gaseous FeI2, name: iron diiodide by r2SCAN-D4//ωB97X-D3(BJ) (remark: not checked against measurements; a ground state's spin is unsure) -> adiabatic IP 8.63 eV